Ni4SiO7 (P63) by r²SCAN+U => ΔHf -1.57 eV per atom
Mg13GeO12 (R-3m) by DFT (PBEsol) => net magnetization 0.00 μB/atom
magnesium hafnium nitride Mg4HfN4 (P-43m) by DFT (r2SCAN) => ΔHf -0.93 eV per atom
InS (Pbca) by r²SCAN+rVV10 => density ρ 5.04 g/cm3, energy above the lowest-energy combination of other phases 10 meV atom⁻¹, cohesive energy of the solid 3.54 eV per atom [expt.: InS (Pnnm): density 5.18 g/cm³]
sodium zinc oxide NaZn2O2 (I4/mmm) by DFT (r2SCAN) => density ρ 3.98 g/cm3, energy above the lowest-energy combination of other phases 474 meV atom⁻¹, cohesive energy of the solid 2.91 eV per atom, D(EF) 0.17 per eV per atom
Li4B3C5 (P-6m2) by DFT (r2SCAN) => unscreened plasma frequency ωp from the r²SCAN functional 2.47 eV, line resistivity at 8 nm linewidth and 300 K (square cross-section, r2SCAN) 40.9 uOhm cm, Ziman resistivity ρe-ph at T = 77 K (r²SCAN) 0.31 uOhm cm, Drude momentum relaxation time at T = 300 K calculated with r²SCAN 56.6 fs, temperature coefficient of resistivity (TCR) due to electron-phonon scattering at 300 K 0.698 % per K, r2SCAN electrical resistivity anisotropy ratio (max/min) 5.30
Li-Al compound LiAl7 (Fm-3m), spin-orbit: if heavy by isotropic Eliashberg theory in r²SCAN => r2SCAN-based isotropic Migdal–Eliashberg critical temperature corrected for spin-orbit interaction where applicable 0.5 K
Cr4Ti5GeO18 (P1) by r²SCANh => computed E_gap 2.75 eV